Simulation summary

According to RPBE//rev-vdW-DF2, the reaction NH3* → NH2* + H* on Mo(110) precovered with 1.7 (CH3)3CN per nm² (1.75 nm² cell) has an E_a from the adsorbed reactant of 0.90 eV and an E_a,rev (from separately adsorbed products) of 1.64 eV.

According to rev-vdW-DF2, the reaction CCHCC* → CHCC* + C* on Ru(0001) (remark: this method missed its lab check) has an E_a from the adsorbed reactant of 1.08 eV.